DFT results

With r²SCAN+rVV10, we obtain for NiPdAs [P-62m] a magnetic moment of 0.00 μ_B/atom.